Computed values

| compound | symmetry | method | remark | bulk modulus K [GPa] |
|---|---|---|---|---|
| Zr₃Re₈Al | #156 | MACE-MPA-0 (machine-learned potential) | - | 262 |
| HfFeRhAl | F-43m | SevenNet-l3i5 (machine-learned potential) | - | 208 |
| La₅ScAs₂S | #8 | SevenNet-l3i5 (machine-learned potential) | doubtful: it relaxed to a cell whose proportions differ from the given one's by over 8% | 44 |
| Ta2Nb2CN3 | P-3m1 | SOGGA | - | 330 |